A ruthenium-on-tantalum substitution in CuTa₄Te₄Se₄ (I4̄m2, no. 119) (1 of 8 replaced) was studied in optPBE-vdW, where its D(E) averaged from about 0.4 eV below to about 0.4 eV above EF equals 0.572 states/eV per atom.
Within WC, Ge₂Te₃ (112̄0) (R3̄m, no. 166) (d_slab = 4.1 Å) is found to have a D(E) averaged from about 0.2 eV below to about 0.2 eV above EF of 0.595 states/eV per atom.